{"formula": "GeH4 adsorbed at the fluorinated (0001) face of α-Al2O3, 15.3 bridging F per square nanometre", "case": "coverage 0.73 per nm², intact", "xc": "r2SCAN+rVV10", "shortest nonbonded distance from adsorbate Ge to surface F [Å]": 3.55, "largest change in Ge-H bond length on adsorption [Å]": 0.002}